- YAlCO in #166, (11-20) face, 3.4 Å thick: N12 ionization potential (IP) 3.10 eV
- CsIF₆ in #148, (11-20) face, 12.2 Å thick: GGA-PBEsol ionization potential (IP) 7.62 eV